We ran DFT (r2SCAN) on the (100) face of In2Sn3S7 (P21/m) (terminated by S over SnS) and found that its outer atoms move out from slab middle (S) is 0.29 Å. We ran DFT (r2SCAN) on the (11-2) face of Y6As3PSe2 (C2/m) (terminated by Y6As3PSe2 over Y6As3PSe2) and found that its outer atoms move out from slab middle (Y) is -0.15 Å, its outer atoms move out from slab middle (Se) is 0.10 Å, its outer atoms move out from slab middle (As) is 0.11 Å and its outer atoms move out from slab middle (P) is 0.02 Å. When the (001) face of AgIn3P2Se2 (P-4m2) (terminated by half a layer of Ag over Se) is calculated with r2SCAN+rVV10, the outer atoms move out from slab middle (Ag) is -1.32 Å. When the (10-11) face of Mg2PtSi (P63/mmc) (terminated by Mg over MgSi) is calculated with DFT (r2SCAN), the outer atoms move out from slab middle (Mg) is 0.00 Å. When the (001) face of NdBi2O4Cl (P4/mmm) (terminated by half a layer of Cl over Bi) is calculated with DFT (r2SCAN), the outer atoms move out from slab middle (Cl) is -0.35 Å. When the (0001) face of Sc2Co3Ir (R-3m) (terminated by half a layer of Ir over Sc) is calculated with DFT (r2SCAN), the outer atoms move out from slab middle (Ir) is -0.14 Å. When the (110) face of BiCu2O4 (I41/a) (terminated by half a layer of Bi over O) is calculated with DFT (r2SCAN), the outer atoms move out from slab middle (Bi) is -0.23 Å. We ran r2SCAN+U on the (011) face of LaCrO4 (P21/c) (terminated by O over O and LaCr) and found that its outer atoms move out from slab middle (O) is 0.01 Å.